- Zn₀.₇₅Cd₀.₂₅SnAs₂ (I4̄2d, tetragonal), random mixed crystal: r2SCAN+rVV10 mean nearest neighbour distances (Cd–As) 2.61 Å, mean nearest neighbour distances (Zn–As) 2.46 Å
- Zn0.633Mg0.367O (P63mc), random alloy: r²SCAN mean nearest neighbour distances (Zn–O) 1.98 Å, mean nearest neighbour distances (Mg–O) 1.97 Å
- Ca₃Ge₀.₇₆₂Sn₀.₂₃₈O (Pm3̄m, cubic), random mixed crystal: r²SCAN mean nearest neighbour distances (Ca–Ge) 3.34 Å, mean nearest neighbour distances (Ca–Sn) 3.37 Å
- Mg₀.₃Ni₀.₇Au₂F₈ (P2₁/c, monoclinic), random mixed crystal: r2SCAN+U mean nearest neighbour distances (Ni–F) 2.01 Å, mean nearest neighbour distances (Mg–F) 2.00 Å
- C₀.₀₃₁Si₀.₉₆₉ (Fd3̄m, cubic), random mixed crystal: r²SCAN mean nearest neighbour distances (Si–Si) 2.35 Å, mean nearest neighbour distances (Si–C) 2.01 Å
- Y₀.₇₅La₀.₂₅VO₃ (P2₁/c, monoclinic), random mixed crystal: r2SCAN+U mean nearest neighbour distances (La–O) 2.54 Å, mean nearest neighbour distances (Y–O) 2.44 Å
- Ga₀.₅In₀.₅Se (P6₃/mmc, hexagonal), random mixed crystal: r2SCAN+rVV10 mean nearest neighbour distances (In–In) 2.76 Å, mean nearest neighbour distances (In–Ga) 2.61 Å, mean nearest neighbour distances (In–Se) 2.64 Å, mean nearest neighbour distances (Ga–Ga) 2.47 Å, mean nearest neighbour distances (Ga–Se) 2.47 Å
- Cu₂ZnGeTe₃.₉₁₇S₀.₀₈₃ (I4̄, tetragonal), random mixed crystal: r2SCAN+rVV10 mean nearest neighbour distances (Cu–Te) 2.55 Å, mean nearest neighbour distances (Cu–S) 2.29 Å, mean nearest neighbour distances (Zn–Te) 2.62 Å, mean nearest neighbour distances (Zn–S) 2.37 Å, mean nearest neighbour distances (Ge–Te) 2.63 Å, mean nearest neighbour distances (Ge–S) 2.35 Å